hafnium oxide (HfO2) (space group Pca2_1, no. 29), Ta incorporated on the Hf sublattice, charge 0, spin 1/2, about C1 symmetry, nucleus: O with 3 Hf at 2.03 to 2.14 Å, 3.47 Å from the atom with the most spin
functional: DD-PBE0 on HSE06 geometries
remark: the electron may be partly the host's own
¹⁷O Fermi contact term: -6.28 MHz
A_dip(¹⁷O) (A∥ = A_iso + 2A_dip): -0.97 MHz
eQV_zz/h at the ¹⁷O nucleus: 1.78 MHz
local spin population from Voronoi analysis: 0.010 electrons

heavily carbon-doped BP (F-43m, 1.3×10²¹ dopant atoms/cm³ on 3.12% of the boron sites), periodically repeated neutral dopants, lattice constants fixed at the undoped r2SCAN values, no SOC
functional: LAK on r2SCAN geometries
remark: not checked against measurements
Bloch spectral weight of the unfolded band at the Fermi level EF: 60 %
C-projected weight of the band at EF: 7.7 %
pre-doping band weight on the replaced atom at EF: 1.2 %

amorphous In-Ga-O with In:Ga = 1:5, Ga atom (bonded to 4 O; 3.44 Å from the defect) at interstitial H (charge -1; as a hydroxyl; nearest metals Ga at 2.6 Å, In at 2.7 Å, Ga at 2.8 Å, Ga at 3.1 Å and Ga at 3.2 Å)
functional: LAK on r2SCAN geometries
remark: such values missed their lab check; a learned potential made the glass; metals trap two of the electrons, and in HSE06 such forms are almost never as stable as charge +1; includes a lasting rearrangement of the glass; the sign means little, as η is near 1
nuclear quadrupole coupling constant C_Q of ⁷¹Ga: -11.9 MHz

Ca_i in amorphous Zn2SiO4, charge state 0, averaged over the lowest-energy site in each cell
functional: PBEsol on r2SCAN geometries
remark: not checked against measurements; a learned potential made the glass; charge or spin leaves the guest in some cells; the glass settled further in some cells
insertion energy relative to bulk Ca: -3.18 eV
insertion energy relative to an isolated Ca atom: -5.29 eV

2H-aluminum nitride, Be–Ti defect pair (Be_Al–Ti_Al), charge -1, spin 1/2, about Cs symmetry, nucleus: Al with 4 N at 1.88 to 1.90 Å, 2.94 Å from the atom with the most spin, mean of 2 alike
functional: r2SCAN on HSE06 geometries
remark: the sign means little, as η is near 1
e²qQ/h of ²⁷Al: -2.47 MHz

h-boron nitride (space group P6_3/mmc, no. 194), N-on-B antisite, at the measured lattice, charge -1, spin 1/2, about Cs symmetry, nucleus: B with 3 N at 1.42 to 1.45 Å, 5.25 Å from the atom with the most spin, mean of 2 alike
functional: r2SCAN on HSE06 geometries
remark: a lower, rearranged state exists
¹¹B quadrupolar coupling constant CQ: 3.73 MHz
local spin population from Voronoi analysis: 0.003 electrons

(100)-oriented Si0.5Ge0.5 with a 2×1 surface whose dimer atoms each carry one H, etch step (*Ge)(*Si)(*SiH)Ge(OH) + H2O(g) → (*Ge)(*SiH)Ge(OH)2 + *SiH (H2O breaking the Ge-Si back bond), Ge site, starting neighbours O 1.81 Å, Si 2.40 Å, Si 2.48 Å, Ge 2.45 Å, the 2.40 Å bond breaks, 1.22 nm² surface cell
functional: transition-state theory on r2SCAN+rVV10
remark: this method missed its lab check on barriers; one random arrangement of the alloy
log10 of the rate of passage through the TS in s⁻¹ per free site from the gas-phase reactant at 1 Torr and 25 °C: -19.1
log10 of the rate of passage through the TS in s⁻¹ per free site from the gas-phase reactant at 1 Torr and 250 °C: -10.2
log10 of the rate of passage through the TS in s⁻¹ per free site from the gas-phase reactant at 1 Torr and 600 °C: -5.3
log10 of the rate constant in s⁻¹ for reaction from the adsorbed state at 25 °C: -17.1
log10 of the rate constant in s⁻¹ for reaction from the adsorbed state at 250 °C: -5.0
log10 of the rate constant in s⁻¹ for reaction from the adsorbed state at 600 °C: 1.4

C_i near the SiO2/4H-SiC(0001) and (000-1) interfaces (structure model 3), 1.5 Å into the 4H-SiC from interface 1, the Si face, (0001), of 4H-SiC against SiO2, bonded to 2 C + 1 Si at charge +2, bonded to 1 C + 3 Si at charge -2, Fermi level at the VBM of 4H-SiC, against graphite
functional: HISS
remark: one site in one model; the defect moves or rebonds away from this site; its depth differs with its charge; not checked against measurements
E_form(q = +1): 3.08 eV

loss of one H atom from adsorbed CH2NCH to the Pt(111) surface, leaving CHNCH* and H*
functional: harmonic transition-state theory on RPBE//rev-vdW-DF2
base-10 logarithm of the forward reaction rate constant in s⁻¹ at 200 °C: 5.9
base-10 logarithm of the forward reaction rate constant in s⁻¹ at 300 °C: 7.2
base-10 logarithm of the forward reaction rate constant in s⁻¹ at 400 °C: 8.1
log10 of the reverse reaction rate per site in s⁻¹ at unit coverages and 300 °C: 7.3

H2O2-induced Ge–Si bond oxidation with F⁻ participation in aqueous medium for a cluster mimicking SiGe (GeH(OH)2-SiH3), 3 extra explicit H2O, preassociated etchant at 1 mol/L, multistep oxidation
functional: ωB97M-V/SMD//B3LYP-D4
remark: this method missed its lab check; no saddle was found, so a constrained structure stands in for it
electronic energy of the germanium–silicon bond cleavage transition state (TS2) referenced to the infinitely separated reactants: -27.8 kJ mol⁻¹
apparent electronic barrier of the third transition state from the separated reactants, Si-O forms and H transfer: -30.0 kJ mol⁻¹
electronic energy of the fourth transition state relative to the separated reactants (Si-F breaks and H transfer): -14.1 kJ/mol

As-vacancy defect near the interface of pseudomorphically strained In0.5Al0.5As on In0.5Ga0.5As(001), 3.7 Å into the In0.5Ga0.5As from interface 1, at a site bonded to 2 Ga + 2 In, Fermi level at the VBM of In0.5Ga0.5As, against grey As
functional: HSE06
remark: one site in one model; not converged with the cell's size; not checked against measurements
E_form(q = -1): 3.58 eV

cyclo[C(CH3)CH2CH2CH2CH2] adsorbed on Ir(100)
functional: rev-vdW-DF2
Bader net charge Q_ads: 0.05 e
Δφ on adsorption at 1.19 nm² per adsorbate: -0.96 eV
ω_max of the adsorbate (harmonic): 3003 cm^-1

α-quartz silica, Hf–Zr defect pair (Hf_Si–Zr_Si), charge +1, spin 1/2, about C1 symmetry, nucleus: Hf with 4 O at 1.90 to 2.08 Å, part of the defect, 2.08 Å from the atom with the most spin
functional: HSE06
remark: the isotropic part lacks core polarization
¹⁷⁷Hf HFC principal value Aii (lowest in magnitude): -17.4 MHz
intermediate-magnitude principal value of the ¹⁷⁷Hf hyperfine tensor: -29.7 MHz
¹⁷⁷Hf HFC principal value Aii (greatest in magnitude): -31.2 MHz

amorphous SiO2 on single-layer MoS2, O atom (bonded to 3 Si at 1.76 to 1.78 Å; 5.0 Å from the defect's centre; 5.9 Å into the amorphous SiO2 from the interface) at an O vacancy (charge +2; 2.7 Å into the amorphous SiO2 from the interface) in a stack
functional: r2SCAN ΔSCF on HSE06+D3(BJ) geometries
remark: atoms' shifts narrowly missed their lab check; one small model of the interface; atoms move off their sites; not converged with the cell's size
O 1s CLS vs. mean BE inside defect-free a-SiO2: 3.24 eV

molybdenum (Mo) (space group Im-3m, no. 229), unsupported (110) film with a thickness of 4.91 nm, made, 22 atomic layers thick, [001] transport direction, T = 300 K
functional: RPBE on rescaled r2SCAN geometries
remark: not checked against measurements
ballistic conductance normalised to width: 78.3 G₀/nm
area-specific ballistic conductance G_bal/A: 1.23 ×10¹⁵ S/m²
area-normalized ballistic conductance relative to bulk: 0.986
electrical conductivity normalized to the bulk value for the same constant relaxation time: 0.905

diamond-cubic germanium, substitutional Fe dopant, most stable geometry for each charge state
functional: HSE06
remark: the spin is unsure
transition level ε(-/2-) measured from the VBM: 0.48 eV
pressure coefficient of the (-1/-2) charge transition level with respect to the valence band edge: 17 meV/GPa
pressure coefficient of EC − ε(-1/-2): 34 meV/GPa
experimental value: Ge (Fd-3m): defect level above the valence band 0.34 eV (for Fe, double acceptor, first ionization level)